Al-doped antipolar orthorhombic Pbca ZrO$_{2}$ with 6.25% Al on the cation sites and 1.56% charge-compensating O vacancies on the O sites, Zr$_{30}$Al$_{2}$O$_{63}$ SQS supercell, one configuration, matched to the polar phase's (001) plane at +3% biaxial strain, own lowest-energy orientation by DFT (r2SCAN) (remark: not checked against measurements) => energy relative to the monoclinic film 116.1 meV per formula unit
antipolar orthorhombic (Pbca) Hf0.5Zr0.5O2 with Ga on 6.25% of the cation sites and compensating vacancies on 1.56% of the O sites, clamped to the polar phase's (001) plane at +3% biaxial strain, in its own lowest orientation, one quasi-random Hf15Zr15Ga2O63 cell by HSE06 on r²SCAN+rVV10 geometries (remark: not checked against measurements) => energy relative to the monoclinic film 124.9 meV per formula unit